First-principles data

At the HLE17 level, orthorhombic As2 C1 Si1 (space group Pmn2$_1$) shows a calculated band gap of 0.21 eV.
According to PET-OMat-S (machine-learned potential), orthorhombic Co1 Ir2 Nb1 (space group Amm2) has a shear modulus (Hill average) of 140.6 GPa, a Young's modulus (Hill average) of 360.8 GPa, an energy relative to the Cmcm structure of 11.14 meV/atom, a Poisson's ratio (Hill average) of 0.283, a longitudinal speed of sound in a polycrystal of 5.467 km/s and a transverse speed of sound in a polycrystal of 3.006 km/s.
At the DFT (PBEsol) level, Na3LiB4C4 (space group P-6m2) shows an elastic constant C44 of 43.07 GPa and a Poisson's ratio (Hill average) of 0.194.
At the DFT (PBEsol) level, tetragonal Ga2 S1 Te1 (space group P4/mmm) (at 3 GPa) shows a mean Fermi velocity of 9.140 10⁵ m/s.
At the HSE06+D3(BJ) level, monoclinic Br1 Ir1 Te1 (space group C2/m) shows a calculated smallest direct gap of 1.511 eV.
According to MACE-MPA-0 (machine-learned potential), tetragonal Cd5 Ni2 Zr1 (space group I4/mmm) has a lowest optical phonon at the zone centre (negative if imaginary) of 51.55 cm⁻¹.
At the vdW-DF2 level, orthorhombic Ba1 Ga2 Se4 (space group Cccm) (+0.75% (010) biaxial strain) shows a volume of 32.6 Å³/atom.
At the DFT (PBEsol) level, trigonal Si1 Sn1 (space group P3m1) shows a mean electron effective mass of 0.13 m_e.
At the HSE06+D3 level, monoclinic C$_{16}$H$_{11}$BrO (space group P2$_1$/c) (at 1 GPa) shows a calculated band gap of 2.63 eV.
According to HSE06 hybrid DFT, monoclinic Hg1 Mg2 S4 Zn1 (space group Cm) (-3% (010) biaxial strain) has a longest distance from Zn to its first shell of neighbours of 2.378 Å and a strain normal to the (010) plane of 2.902 %.
According to HSE06 hybrid DFT, tetragonal CTe$_2$ (carbon ditelluride) (space group P4$_2$/mnm) (at 2 GPa) has a calculated band gap of 0.76 eV.
According to PBEsol+DMFT, Fe7Ni2 (space group P-3m1) (+3.6% biaxial strain in the (0001) plane) has a largest lasting moment of a d shell in the paramagnet of 2.220 μB and a largest instantaneous moment of a d shell of 2.574 μB.